Simulation summary

vacant O site near the boundary between non-crystalline Al₂O₃ and non-crystalline SiO₂ (distance to interface 1 = 3.1 Å, in a-SiO₂, Si coordination number 2) was studied in HSE06 (remark: one site in one model; a metastable level; includes a wider rearrangement of the stack; this method missed its lab check; includes rebonding), where its ε_vert(+1→0) − E_VBM(a-Al₂O₃) equals 5.55 eV, its energy gained by relaxing the defect in charge state 0 from the geometry of charge state +1 equals 4.34 eV and its mass-weighted distortion ΔQ (+1/0) equals 20.4 amu^½ Å.